First-principles data

* delafossite CuGaO2 [R-3m], Na substituting for Ga, 14.3% Na: r2SCAN+D4 net spin moment of the cell 2 μB, largest spin moment on one atom 0.261 μB